First-principles data

| Crystal | Symmetry | System | Method | Remark | Result |
|---|---|---|---|---|---|
| oxygen vacancy near the a-HfO₂/a-SiO₂ interface | - | 2.0 Å into the amorphous HfO2 from interface 2, total charge +1, reaction: H in the O vacancy → the vacancy + H on a nearby anion | HISS | one path at one site in one model; not checked against measurements | barrier for the forward reaction 3.49 eV; reverse reaction barrier 0.90 eV; energy of the final state relative to the initial state 2.60 eV |
| ZrO₂, polar orthorhombic Pca21 structure, O sublattice 3.12% vacant with no charge compensation | - | (111) film, +2% biaxial, Zr₃₂O₆₂ cell, coherent reversal (tetragonal pathway) | DFT (LDA) | not checked against measurements | ferroelectric switching barrier 33.0 meV per formula unit; energy difference between the reversed and initial states at fixed dopant positions 2.6 meV per formula unit; half of the polarisation reversal 2P_s along the c-axis 53.6 μC/cm2 |
| zinc blende ZnS | F4̄3m | vanadium-for-Zn substitution, lowest formation energy configuration for each q | hybrid DFT (HSE06) | not checked against measurements | relaxation volume ΔV_rel of the +1 charge state, Fermi energy at the valence band edge 5.1 Å^3; relaxation volume at charge +1, Fermi level at the bottom of the conduction band 15.2 Å^3; rate of change of the formation energy with equibiaxial tensile strain in (001), charge +1, Fermi level at the top of the valence band -20 meV/%; formation energy strain slope, uniaxial tension ∥ [110], q = +1, EF − E_VBM = 0 -10 meV/% |
| H_i near the Al₂O₃/Al₀.₂₅Ga₀.₇₅N(0001) interface | - | amorphous Al₂O₃ side of interface 1, 5.1 Å in, Al₀.₂₅Ga₀.₇₅N Ga face (0001), bonds to 1 O when q = +1, to 2 Al when q = -1 | TASK | one site in one model; one charge is only metastable; the H stays a proton, with its electrons on the stack's own atoms; the same calculation in HSE06 missed its lab check | (+1/0) charge transition level above the VBM of Al₀.₂₅Ga₀.₇₅N 4.63 eV |